First-principles data

Cs2B4O5(OH)4·H2O (space group P-1, No. 2); DFT (r2SCAN); avg. Bader charge (Cs) 0.91 e; avg. Bader charge (H) 0.62 e; avg. Bader charge (B) 2.42 e; avg. Bader charge (O) -1.52 e
LiGaHfCl6 (space group P-31c); r²SCAN+rVV10; energy separation between the two highest valence bands 0.57 eV
GdTaC2 (space group R-3m, No. 166); DFT (r2SCAN); modulus of the tantalum nuclear quadrupole coupling e²Qq/h 589 MHz; position of the highest-frequency peak in the tantalum NQR spectrum 126 MHz; C-site Vzz 0.08 ×10²¹ V/m²; EFG asymmetry parameter η at the C site 0.00
thallium antimonide (TlSb) (space group C2/m, No. 12); r²SCAN+rVV10; DOS(EF) 0.30 per eV per atom
Sc4RhPdGa2 (space group R-3m, No. 166); DFT (r2SCAN); DOS(EF) 0.54 per eV per atom
HfZr2NiPt2Al3 (space group Amm2); DFT (r2SCAN); C44 84.4 GPa; C55 103 GPa; C66 107 GPa
La4AsS2 (space group Cmcm, No. 63); r²SCAN+rVV10; As-site Vzz 7.94 ×10²¹ V/m²; EFG asymmetry parameter η at the As site 0.79; modulus of the arsenic nuclear quadrupole coupling e²Qq/h 59.7 MHz; position of the highest-frequency peak in the arsenic NQR spectrum 32.8 MHz; S-site Vzz -0.78 ×10²¹ V/m²; EFG asymmetry parameter η at the S site 0.05
AgNpO2(SeO3) (space group P-1); r²SCAN+U; number of electrons in occupied 4p states per Se atom 2.1; centre of gravity of the occupied Se 4p states with respect to the top of the valence band -5.38 eV; number of electrons in occupied 2p states per O atom 4.7; centre of gravity of the occupied O 2p states with respect to the top of the valence band -3.26 eV
SrNi2P (space group R-3m, No. 166); DFT (r2SCAN); avg. Bader charge (Sr) 1.32 e; avg. Bader charge (Ni) -0.25 e; avg. Bader charge (P) -0.83 e
Zr4Co2In5 (space group P2/m, No. 10); DFT (r2SCAN); Co–Co nearest-neighbor distance 2.60 Å; first-neighbor distance r(Zr–Co) 2.61 Å; first-neighbor distance r(Co–In) 2.80 Å; In–In nearest-neighbor distance 2.96 Å
SmNi2Ge2 (space group I4/mmm, No. 139); DFT (r2SCAN); DOS(EF) 0.63 per eV per atom
PtGaAl4 (space group I4_1/amd, No. 141); DFT (r2SCAN); avg. Bader charge (Pt) -4.49 e; avg. Bader charge (Ga) -2.61 e; avg. Bader charge (Al) 1.77 e